Computed values

Formula  Symmetry  Case  Functional  E_vac − E_CBM [eV]
Ag3AsSe4  Pmn21  (100) surface, 15.9 Å film  HLE17  5.59
SnIn₂SrO₆  -  (112̄0) slab, around 11 Å in thickness, indices relative to the ordered structure's axes  HSEsol  4.31
In₃B₂PAs₄  Imm2  (100)-oriented surface, 3.8 Å slab  DFT-PBEsol  4.13
PtHgCl₆  C2/m  2D sheet, layer number N = 1  HSE06+D3  5.15